Relaxed structures from a DFT study of Mo at the coincidence interface of Ir(111) with bcc Ta(110)

They can include metastable forms and reference structures, such as a clean host or a free molecule. Learned potentials proposed many of the starting structures, and made any amorphous part.

A slab (Ir71MoTa40), relaxed in r2SCAN with the first 22 atoms held:
112
Lattice="-4.078 7.0634 0 -6.7967 -7.0634 0 0 0 33.3" pbc="T T F"
Ta -5.884 -4.932 13.444
Ta -3.513 -3.5 13.44
Ta -6.576 -2.019 13.402
Ta -9.434 -0.747 13.437
Ta -3.997 -0.747 13.437
Ta -7.019 0.836 13.43
Ta -1.581 0.836 13.43
Ta -4.524 2.131 13.444
Ta -2.153 3.563 13.44
Ta -5.216 5.044 13.402
Ir -7.077 -4.745 15.714
Ir -8.327 -2.372 15.716
Ir -5.56 -2.445 15.664
Ir -2.89 -2.372 15.716
Ir -2.92 2.25 15.705
Ir -8.357 2.25 15.705
Ir -5.717 2.318 15.714
Ir -4.201 4.618 15.664
Ir -7.022 -0.145 15.756
Ir -1.585 -0.145 15.756
Ir -9.772 0.006 15.806
Ir -4.335 0.006 15.806
Ta -7.439 -4.192 6.503
Ta -4.983 -2.78 6.501
Ta -7.978 -1.366 6.505
Ta -2.541 -1.366 6.505
Ta -5.534 0.045 6.504
Ta -0.096 0.045 6.504
Ta -8.524 1.455 6.509
Ta -3.087 1.455 6.51
Ta -6.079 2.871 6.503
Ta -3.623 4.283 6.501
Ta -3.495 -3.487 8.745
Ta -2.135 3.576 8.745
Ta -5.938 -4.898 8.755
Ta -6.485 -2.076 8.752
Ta -9.477 -0.66 8.752
Ta -4.039 -0.66 8.752
Ta -7.023 0.752 8.756
Ta -1.585 0.752 8.756
Ta -4.579 2.165 8.755
Ta -5.127 4.988 8.752
Ta -7.416 -4.2 11.081
Ta -5.003 -2.776 11.066
Ta -7.987 -1.364 11.078
Ta -2.549 -1.364 11.079
Ta -5.526 0.041 11.103
Ta -0.088 0.041 11.102
Ta -8.524 1.462 11.087
Ta -3.086 1.462 11.087
Ta -6.057 2.863 11.082
Ta -3.644 4.287 11.066
Ir -5.674 -5.524 18.012
Ir -6.999 -3.191 17.965
Ir -4.269 -3.22 17.991
Ir -5.65 -0.862 17.996
Ir -8.398 -0.825 18.007
Ir -2.958 -0.826 18.012
Ir -7.019 1.49 17.996
Ir -4.316 1.542 18.009
Ir -1.583 1.49 17.992
Ir -2.908 3.845 17.993
Ir -5.639 3.872 17.963
Ir -4.285 6.203 17.992
Ir -7.016 -6.34 20.208
Ir -8.365 -3.981 20.206
Ir -5.65 -3.972 20.206
Ir -9.731 -1.637 20.209
Ir -7.005 -1.625 20.193
Ir -4.295 -1.638 20.213
Ir -1.585 -1.623 20.194
Ir -8.378 0.727 20.209
Ir -5.655 0.726 20.21
Ir -2.941 0.717 20.194
Ir -6.997 3.083 20.205
Ir -4.286 3.093 20.205
Ir -7.014 -4.766 22.43
Ir -8.38 -2.418 22.439
Ir -5.652 -2.415 22.435
Ir -2.928 -2.409 22.439
Ir -9.729 -0.06 22.436
Ir -7.01 -0.056 22.44
Ir -4.289 -0.059 22.439
Ir -1.572 -0.056 22.442
Ir -8.366 2.297 22.437
Ir -5.647 2.3 22.426
Ir -2.93 2.306 22.433
Ir -4.279 4.644 22.436
Ir -5.655 -5.553 24.638
Ir -7.03 -3.194 24.636
Ir -4.287 -3.193 24.635
Ir -8.379 -0.861 24.642
Ir -5.662 -0.863 24.64
Ir -2.927 -0.838 24.647
Ir -6.989 1.534 24.634
Ir -4.276 1.53 24.638
Ir -1.592 1.55 24.635
Ir -5.624 3.867 24.635
Ir -4.272 6.182 24.639
Mo -2.931 3.868 24.711
Ir -7.006 -6.332 26.792
Ir -8.385 -3.974 26.827
Ir -5.64 -3.989 26.801
Ir -9.729 -1.643 26.827
Ir -7.014 -1.63 26.82
Ir -4.293 -1.623 26.8
Ir -1.563 -1.624 26.816
Ir -8.362 0.746 26.796
Ir -5.662 0.718 26.796
Ir -2.923 0.731 26.814
Ir -7.018 3.082 26.804
Ir -4.274 3.091 26.828

A slab (Ir72MoTa40), relaxed in r2SCAN with the first 22 atoms held:
113
Lattice="-4.078 7.0634 0 -6.7967 -7.0634 0 0 0 33.3" pbc="T T F"
Ta -5.884 -4.932 13.444
Ta -3.513 -3.5 13.44
Ta -6.576 -2.019 13.402
Ta -9.434 -0.747 13.437
Ta -3.997 -0.747 13.437
Ta -7.019 0.836 13.43
Ta -1.581 0.836 13.43
Ta -4.524 2.131 13.444
Ta -2.153 3.563 13.44
Ta -5.216 5.044 13.402
Ir -7.077 -4.745 15.714
Ir -8.327 -2.372 15.716
Ir -5.56 -2.445 15.664
Ir -2.89 -2.372 15.716
Ir -2.92 2.25 15.705
Ir -8.357 2.25 15.705
Ir -5.717 2.318 15.714
Ir -4.201 4.618 15.664
Ir -7.022 -0.145 15.756
Ir -1.585 -0.145 15.756
Ir -9.772 0.006 15.806
Ir -4.335 0.006 15.806
Mo -5.932 -4.901 4.819
Ta -5.005 -2.791 6.398
Ta -2.541 -1.365 6.443
Ta -0.074 0.063 6.399
Ta -7.977 -1.365 6.466
Ta -5.541 0.088 6.46
Ta -3.118 1.382 6.475
Ta -6.041 2.948 6.467
Ta -3.614 4.245 6.46
Ta -7.515 -4.179 6.577
Ta -8.441 1.445 6.587
Ta -3.486 -3.47 8.735
Ta -6.482 -2.072 8.747
Ta -9.482 -0.661 8.747
Ta -4.049 -0.668 8.72
Ta -1.593 0.736 8.745
Ta -4.578 2.166 8.743
Ta -5.116 4.997 8.719
Ta -6.998 0.745 8.795
Ta -2.16 3.584 8.783
Ta -5.938 -4.896 8.863
Ta -7.426 -4.197 11.097
Ta -5.002 -2.778 11.064
Ta -7.988 -1.363 11.079
Ta -2.548 -1.364 11.057
Ta -5.515 0.037 11.103
Ta -0.089 0.047 11.1
Ta -8.515 1.464 11.104
Ta -3.086 1.473 11.084
Ta -6.055 2.854 11.079
Ta -3.658 4.296 11.067
Ir -5.675 -5.524 18.011
Ir -7 -3.191 17.966
Ir -4.268 -3.219 17.992
Ir -5.647 -0.862 17.995
Ir -8.398 -0.828 18.01
Ir -2.96 -0.828 18.01
Ir -7.021 1.487 17.995
Ir -4.316 1.539 18.011
Ir -1.583 1.488 17.994
Ir -2.91 3.844 17.99
Ir -5.64 3.873 17.967
Ir -4.287 6.201 17.995
Ir -7.017 -6.34 20.204
Ir -8.362 -3.983 20.203
Ir -5.649 -3.973 20.206
Ir -9.732 -1.636 20.206
Ir -7.015 -1.63 20.208
Ir -4.295 -1.636 20.206
Ir -1.578 -1.631 20.208
Ir -8.379 0.728 20.206
Ir -5.657 0.723 20.205
Ir -2.942 0.728 20.206
Ir -7.003 3.08 20.204
Ir -4.29 3.091 20.206
Ir -7.013 -4.767 22.427
Ir -8.371 -2.414 22.435
Ir -5.651 -2.414 22.432
Ir -2.934 -2.414 22.435
Ir -9.729 -0.059 22.431
Ir -7.011 -0.058 22.432
Ir -4.292 -0.059 22.431
Ir -1.573 -0.058 22.432
Ir -8.369 2.295 22.431
Ir -5.653 2.297 22.427
Ir -2.931 2.296 22.431
Ir -4.291 4.649 22.432
Ir -5.652 -5.552 24.639
Ir -7.01 -3.198 24.64
Ir -4.291 -3.198 24.642
Ir -8.372 -0.844 24.64
Ir -5.652 -0.844 24.641
Ir -2.934 -0.844 24.64
Ir -7.011 1.51 24.638
Ir -4.293 1.512 24.639
Ir -1.573 1.51 24.638
Ir -5.651 3.865 24.64
Ir -2.932 3.865 24.642
Ir -4.292 6.219 24.641
Ir -7.012 -6.334 26.811
Ir -8.372 -3.983 26.811
Ir -5.653 -3.982 26.811
Ir -9.732 -1.626 26.811
Ir -7.013 -1.628 26.811
Ir -4.295 -1.626 26.811
Ir -1.576 -1.628 26.811
Ir -8.37 0.726 26.81
Ir -5.653 0.729 26.81
Ir -2.932 0.726 26.81
Ir -7.012 3.081 26.811
Ir -4.294 3.082 26.811
